Calculated properties

rev-vdW-DF2 predicts that the reaction RhCl(PF3)2* → RhCl(PF3)* + PF3* on Rh(211) precovered with 7.3 CO per nm² (1.78 nm² cell) (remark: this method missed its lab check on clean surfaces' barriers; it may split as it lands) has an E_a from the adsorbed reactant of 0.09 eV.
rev-vdW-DF2 gives the reaction Ru(cymene)(tmm)* → Ru(CH2C(CH)CH2)(cymene)* + H* on Ru(0001) precovered with 1.9 tmm per nm² (1.59 nm² cell, cymene: p-cymene, tmm: trimethylenemethane) (remark: this method missed its lab check on clean surfaces' barriers; the barrier may be too low, as DFT didn't follow the whole path) an E_a from the adsorbed reactant of 0.38 eV.
RPBE//rev-vdW-DF2 gives the reaction Ir(C2H4)2(acac)* → Ir(C2H4)2* + acac* on Ir(111) precovered with 7.4 O per nm² (1.61 nm² cell, acac: acetylacetonate) (remark: the reactant is unbound in this method, so this means little) an E_a from the adsorbed reactant of 0.64 eV.
rev-vdW-DF2 gives the reaction SiH2Cl2* → SiHCl2* + H* on Ni/Si-terminated NiSi(111) precovered with 8.6 CO per nm² (1.16 nm² cell) (remark: this method missed its lab check on clean surfaces' barriers; the surface itself rearranges; the barrier may be too high, as the path starts above the reactants' lowest state) an E_a from the adsorbed reactant of 1.40 eV.
rev-vdW-DF2 gives the reaction SiH2OH* → SiHOH* + H* on Mo/Si-terminated tetragonal MoSi2(110) (remark: this method missed its lab check) an E_a from the adsorbed reactant of 0.78 eV.
RPBE//rev-vdW-DF2 predicts that the reaction CO* → C* + O* on Al-terminated RuAl(100) precovered with 11.2 CO per nm² (1.07 nm² cell) (remark: the surface itself rearranges) has an E_a from the adsorbed reactant of 3.35 eV and a transition-state energy referenced to the vapour-phase reactant of 3.37 eV.
r2SCAN+rVV10//rev-vdW-DF2 predicts that the reaction Al(CH3CH(CH2)CH3)F* → AlF* + CH3CH(CH2)CH3* on Al-terminated D023-ZrAl3(110) (remark: the same calculation in rev-vdW-DF2 missed its lab check) has an E_a from the adsorbed reactant of 0.59 eV.
rev-vdW-DF2 gives CH3C(CH2)CH3(a) → CH3C(CH2)CH2(a) + H(a) on the Al-terminated (100) face of NiAl (remark: this method missed its lab check) an E_a from the adsorbed reactant of 1.05 eV and a transition-state energy referenced to the vapour-phase reactant of -0.55 eV.
r2SCAN+rVV10//rev-vdW-DF2 predicts that the reaction Co(acac)2* → Co(acac)* + acac* on Si-terminated CoSi2(111) precovered with 16.1 Si per nm² (1.49 nm² cell, acac: acetylacetonate) (remark: the same calculation in rev-vdW-DF2 missed its lab check on clean surfaces' barriers; the barrier may be too high, as the path starts above the reactants' lowest state; may include the slab's own magnetism; the program warned about an electronic state; may be bound too weakly, as this method favours another spin) has an E_a from the adsorbed reactant of 0.74 eV, a transition-state energy referenced to the vapour-phase reactant of -1.17 eV and a change in transition-state energy from the clean surface, with both energies relative to the gas of 0.46 eV.
optB88-vdW//rev-vdW-DF2 predicts that the reaction MoCp(CO)2(NO)* → MoCp(CO)(NO)* + CO* on Mo(110) precovered with 9.1 NH per nm² (1.75 nm² cell) (remark: the same calculation in rev-vdW-DF2 missed its lab check on clean surfaces' barriers; the layer has a lower arrangement that the search missed; the barrier may be too high, as the path starts above the reactants' lowest state) has an E_a from the adsorbed reactant of 1.29 eV, a transition-state energy referenced to the vapour-phase reactant of -3.72 eV and a change in transition-state energy from the clean surface, with both energies relative to the gas of 1.71 eV.